Calculated properties

Compound, System, Functional, Strain energy Es [meV/atom], Average in-plane stress (σxx + σyy)/2 (tensile > 0) [GPa]
wurtzite magnesium telluride, "biaxial ε∥ = +2.4%, (11-20) plane", PET-MAD-S 1.6 (machine-learned potential), 6.711, 1.323